DFT results

HISS gives the Ni(Hf) defect in monoclinic HfO₂ (total spin moment of 2 μB in the 0 charge state and 1 μB in the -1 charge state) (remark: the spin is unsure; a lower electronic state was found; such values missed their lab check) a vertical emission energy if radiative (electron capture at charge 0) of 3.52 eV and a vertical photoionization energy (electron release from charge -1) of 6.43 eV.